Computed values

compound	symmetry	method	remark	net magnetic moment μ [μ_B/atom]
vanadium tin arsenide VSnAs2	Cm	r2SCAN+rVV10	-	0.00
barium titanium selenide BaTi2Se5	P-1	r²SCAN	-	0.00
yttrium manganese phosphide Y2Mn3P4	P6_3/mmc	r2SCAN+rVV10	-	0.69
iron titanium oxide Fe2Ti2O7	C2/c	r2SCAN+U	-	0.00
intermetallic Ti5Nb2Mn9Zn2	P1	r²SCAN	the magnetic order is undecided	0.00
lithium copper oxide Li2Cu2O3	Ama2	r²SCAN	the magnetic order is undecided	0.08
gallium hafnium oxide Ga2HfO5	P6_3/mmc	r²SCAN	-	0.00
Mn2GeWO6	R3	r2SCAN+U	-	0.00
zirconium indium boride Zr3In2B4	P-3m1	r²SCAN	-	0.00
magnesium tantalum oxide Mg2TaO4	Pmma	r²SCAN	-	0.00
magnesium manganese aluminum germanide MgMn2AlGe2	P4/nmm	r²SCAN	-	0.00
Ho3Ta5Os8	Pm-3m	r²SCAN	4f moments left out	0.00
sodium nickel oxide NaNi3O6	Cmcm	r2SCAN+U+rVV10	the magnetic order is undecided	0.00
KNa2VO4	I-42m	r²SCAN	-	0.00
BeCO3	R-3c	r²SCAN	-	0.00
gold gallium hafnium oxide AuGaHfO3	P2_1/c	r²SCAN	-	0.00
bismuth manganese rhodium selenide BiMnRhSe4	Pnma	r2SCAN+rVV10	-	0.00
ScGaSiO5	C2/m	r²SCAN	-	0.00
GeMoO5	Cc	r2SCAN+rVV10	-	0.00
magnesium boride Mg3B20	R3m	r²SCAN	-	0.00
Sr2TiSiO6	Fm-3m	r²SCAN	-	0.00
Tutton salt Tl2Mn(SO4)2·6H2O	-	r2SCAN+U+rVV10	the magnetic order is undecided	0.16
gold tin oxide AuSnO3	Cmmm	r²SCAN	-	0.00
CuMgMnGaO4	I-4	r2SCAN+U	the magnetic order is undecided	0.00